Simulation summary

compound & space group & functional & shear modulus [GPa] & Young modulus [GPa] \\
\hline
Ba2Ag2ZnO2Se2 & Cmce & r2SCAN meta-GGA & 31 & 79 \\